Rb2Zn3S4 (Ibam, No. 72) by PBE -> magnetic moment per atom 0.0 μB per atom
Co12Pt3In (Im-3m) by r²SCAN -> magnetic moment per atom 1.5 μB per atom